Q: What does HSE06 give for InAl5As3P3 in P3m1?
A: The lowest zone-center optical phonon frequency (negative if imaginary) is 41.18 cm-1.